Within one-shot HSE06 on r2SCAN+rVV10 orbitals and geometries, a free-standing (101) slab of polar orthorhombic (Pca21) HfO$_{2}$ with 8 cation layers (polar axis c, with 3 × (O replaced by 2 F) on each face per 36 Å² cell) (remark: not checked against measurements; it may have no barrier to the lower form; only metastable; the k-mesh can miss a band edge) is found to have an electron affinity (EA) based on the bulk conduction band edge, on the face with positive polarisation charge of 3.48 eV and a bulk-based EA of the negatively polarized surface of 5.07 eV.